Computed values

When Y2Mn3CoPb4 [P-4m2] is calculated with PET-OMat-S (machine-learned potential) (remark: not the ground state), the V/N is 23 Å³/atom.

When MnCoO4 [P21] is calculated with rVV10 (remark: doubtful), the total magnetic moment per atom is 0.3 μ_B/atom.

When Mg$_{2}$Hg$_{2}$S$_{3}$Se [#166] is calculated with PET-OMat-S (machine-learned potential), the elastic constant C$_{11}$ is 102.9 GPa, the elastic constant C$_{12}$ is 47.78 GPa, the elastic constant C$_{13}$ is 48.03 GPa, the elastic constant C$_{33}$ is 108.8 GPa and the elastic constant C$_{44}$ is -29.69 GPa.

When MgSnCSe [#38] is calculated with PBEsol+D3(BJ), the calculated bandgap is 0.0 eV.

When CaCoF$_{5}$ [#12] (under biaxial strain of -2% in the (001) plane) is calculated with DFT-r2SCAN, the longest Co bond length in the first coordination shell is 1.923 angstrom and the ε$_{⊥}$ (normal to the (001) plane) is 0.268 %.

When V4Mo3Rh [P4/mmm] is calculated with SCAN+rVV10, the calculated bandgap is 0.0 eV.

We ran DFT-HSE06 on ZnMg$_{5}$Se$_{4}$Te$_{2}$ [#156] and found that its calculated direct gap E$_{g}$,dir is 1.770 eV and its directional harmonic mean hole mass ⟨1/m$_{h}$*⟩⁻¹ is 0.509 m_e.

When MgK$_{2}$SiTeSe$_{3}$ [#8] is calculated with DFT-HSE06, the calculated direct gap E$_{g}$,dir is 3.149 eV, the directional harmonic mean hole mass ⟨1/m$_{h}$*⟩⁻¹ is 0.738 m_e and the median energy of optical transitions is 6.419 eV.

We ran DFT-r2SCAN on Hf$_{6}$CO$_{2}$ [#162] and found that its calculated bandgap is 0.0 eV.

We ran MACE-MPA-0 (machine-learned potential) on Co3AgNi4 [P4/mmm] and found that its E$_{f}$ is 0.1 eV atom⁻¹.

When Bi$_{2}$YInO$_{6}$ [#7] (under biaxial strain of +2.4% in the (001) plane) is calculated with mTASK, the calculated direct gap E$_{g}$,dir is 4.432 eV.

When TiNb$_{2}$Si$_{2}$ [#127] is calculated with DFT-r2SCAN, the density of electronic states g(E) within roughly 0.2 eV on either side of the Fermi level is 0.253 states/eV per atom.